DFT results

compound & space group & system & theory & remark & work function [eV] \\
\hline
(110)-oriented Nb1 Ta1 V1 W1 surface & #216 & 9.0 Å thick film & HISS+SOC & - & 4.89 \\
ZrPd2Al5 & I4/mmm & (100) surface, 6.1 Å film & optB88-vdW & - & 4.38 \\
(110)-oriented Ba1 Sr3 Zn2 surface & #99 & 5.5 Å thick film & r2SCAN & - & 2.59 \\
(100)-oriented Al4 Ga4 Mg5 surface & #87 & 7.7 Å thick film & HSE06 & - & 3.79 \\
Ag4 Cu1 & - & (0001) slab, ~11 Å thick ({111} of the parent cubic lattice), outermost Ag replaced by Li & r2SCAN & - & 3.70 \\
Al1 Mg1 Zr1 & - & (10$\bar{1}$0) slab, slab thickness of about 14 Å, indexed in the ordered cell, Al atoms nearest the surface replaced with In & HISS & - & 4.11 \\
(100)-oriented Ni1 P3 W2 surface & #12 & 12.1 Å thick film & PBEsol & - & 4.72 \\
Ag2CuAl4 & Imm2 & (010) surface, 9.6 Å film & PBEsol & doubtful: the cell's symmetry or starting geometry may have kept it from a lower structure & 4.41 \\
(010)-oriented Ag1 Ge1 P3 Si1 surface & #8 & 5.6 Å thick film & r2SCAN+SOC & - & 5.39 \\
(11$\bar{2}$0)-oriented Ag1 Cu3 surface & #166 & 6.6 Å thick film & AM05 & - & 4.15 \\
(001)-oriented Al1 Mo1 surface & #227 & 6.2 Å thick film & PBEsol & - & 4.03 \\
Pt2AgZn2 & - & (100) film, about 7 Å thick (on the ordered crystal's own axes), with Rh for the outermost Pt & LDA & - & 4.77 \\
La2Y4Sn3O2 & I4/mmm & (101) surface, 4.6 Å film & r2SCAN+rVV10 & - & 2.75 \\
(010)-oriented Al1 Ca2 Zn3 surface & #8 & 8.9 Å thick film & r2SCAN & - & 3.60 \\
LuIrSn & P-62m & (10-10) surface, 19.3 Å film & BEEF-vdW & - & 3.95 \\
Hf1 Se3 Te3 Zr2 & #8 & isolated sheet, thickness 1 layer & r2SCAN+SOC & - & 4.96 \\